Calculated properties

When tetragonal InTa3 (P4/mmm) (+2.4% biaxial strain in the (100) plane, other dimensions held) is calculated with HISS+SOC, the lowest zone-centre optic mode frequency (negative when imaginary) is 107.0 cm⁻¹.
When LaTeF (C2/m) is calculated with PBEsol, the mean atomic volume is 27.7 A^3/atom.